- CoTi2Ge2 in P4/mbm, (100) surface, 12.1 Å film: DFT-LDA (remark: doubtful: it includes the strain energy of another functional's geometry) surface energy 2.19 J/m²
- FeB-type ZrGe (110) surface, d$_{slab}$ = 5.1 Å: r2SCAN+D3(BJ) surface energy 1.76 J/m²
- ordered CaRu$_2$BSn$_{0.5}$Si$_{1.5}$ in I4mm: PET-OMat-S (machine-learned potential) shear modulus (Hill average) 80.09 GPa, Young's modulus (Hill average) 200.2 GPa, highest zone-centre vibration of the computed cell 709.2 cm⁻¹, energy of mixing from CaRu2BSi2 and CaRu2BSn2 in the P4/mmm structure 12.80 meV/atom, Poisson's ratio (Hill average) 0.250, longitudinal speed of sound in a polycrystal 6.261 km/s
- TiTa2Si2 in P4/mbm: BEEF-vdW density of states within about 0.2 eV of the Fermi level 0.291 states/eV per atom
- Fe$_5$AlSi$_4$ (110) surface in P4/mmm, d$_{slab}$ = 7.8 Å: HSE12s calculated band gap 0.00 eV
- orthorhombic perovskite LaVO$_3$: r2SCAN meta-GGA (remark: not the ground state) calculated gap between filled and empty levels 0.112 eV
- Mg$_2$Y$_3$Sc, (101) thin film, thickness ≈ 14 Å, indexed as {301} in the underlying tetragonal cell, In substituted for the outermost Mg: r2SCAN meta-GGA density of states within about 0.2 eV of the Fermi level 1.293 states/eV per atom
- AuF$_2$ in Cmce: rVV10 volume 15.7 Å³ per atom
- NbMo$_2$S$_5$Se in Cm, atomically thin sheet, 2 layers thick: DFT-LDA (remark: doubtful) work function 6.01 eV
- Y$_3$C in Immm: r2SCAN+SOC density of states within about 0.4 eV of the Fermi level 1.026 states/eV per atom
- Li2HgHF6 in C2/m, neutral F vacancy (next to 1 Hg and 2 Li), 30-atom cell: vdW-DF2 density of states within about 0.4 eV of the Fermi level 0.189 states/eV per atom
- Co$_4$Pt$_4$Ni (110) surface in I4/mmm, d$_{slab}$ = 11.2 Å: DFT (PBEsol) density of states within about 0.2 eV of the Fermi level 1.242 states/eV per atom, spin polarisation near the Fermi level -62.09 %, largest spin moment on one atom 2.037 μB
- CaNiAgGe in P4/nmm: DFT (PBEsol) calculated band gap 0.00 eV
- Cu3NiAl6 in Amm2: MACE-MPA-0 (machine-learned potential) volume 13.8 Å³ per atom
- Rh$_3$PtGa$_2$ in P2/m, neutral Rh on the Ga site, 24-atom host supercell, chemical potentials taken from the elemental phases: HSE06 hybrid DFT (remark: doubtful: it includes the strain energy of another functional's geometry) formation energy 2.38 eV
- Zr$_5$Te$_4$ in I4/m, substitutional B impurity at the Te site, substituted fraction x = 1/12: r2SCAN+SOC (remark: doubtful: it includes the strain energy of another functional's geometry) substitution energy 2.75 eV